{"compound": "tetragonal FeRuBi₂O₆", "space_group": "P4/mmm, tetragonal", "system": "under 10 GPa pressure", "method": "r2SCAN meta-GGA", "electronic density of states near the Fermi level (within about 0.2 eV) [states/eV per atom]": 0.236, "spin polarisation near the Fermi level [%]": -56.12, "maximum atom-resolved spin moment [Bohr magnetons]": 3.962}
{"compound": "cubic Nb₆GeSb", "space_group": "Pm3̄, cubic", "method": "HSE06 hybrid DFT", "electronic density of states near the Fermi level (within about 0.2 eV) [states/eV per atom]": 0.885}
{"compound": "BaGe2", "space_group": "P6/mmm", "method": "rev-vdW-DF2", "electronic density of states near the Fermi level (within about 0.2 eV) [states/eV per atom]": 0.497}
{"compound": "monoclinic TaSrO₂", "space_group": "C2/m, monoclinic", "method": "HSE06 hybrid DFT", "electronic density of states near the Fermi level (within about 0.2 eV) [states/eV per atom]": 0.351, "mean Fermi speed [10⁵ m/s]": 5.380}
{"compound": "NbCr3C4", "space_group": "Fmm2", "method": "HSE06 hybrid DFT", "electronic density of states near the Fermi level (within about 0.2 eV) [states/eV per atom]": 0.220}
{"compound": "tetragonal BiSc₄Se₃", "space_group": "I4/mmm, tetragonal", "method": "BEEF-vdW", "electronic density of states near the Fermi level (within about 0.2 eV) [states/eV per atom]": 0.611}
{"compound": "LaIrSbO6", "space_group": "P312", "system": "-3% biaxial strain in the (0001) plane", "method": "LDA (VWN)", "electronic density of states near the Fermi level (within about 0.2 eV) [states/eV per atom]": 0.641, "spin polarisation near the Fermi level [%]": -65.42, "maximum atom-resolved spin moment [Bohr magnetons]": 0.499}
{"compound": "NiAgPt", "space_group": "Imma", "system": "at 4.5 GPa", "method": "GGA-PBEsol", "electronic density of states near the Fermi level (within about 0.2 eV) [states/eV per atom]": 1.299, "spin polarisation near the Fermi level [%]": -62.34, "maximum atom-resolved spin moment [Bohr magnetons]": 0.533}